Computed values

SnSi2Ge3 (I-4m2), (001) biaxial strain, ε = +0.75% / DFT (PBEsol) / lattice constant a: 4.075 Å / cell length c: 17.09 Å / mass density: 4.597 g/cc / mean nearest-neighbour (NN) spacing: 2.458 Å / shortest Si–neighbor distance in the first coordination shell: 2.429 Å / longest Si bond length in the first coordination shell: 2.439 Å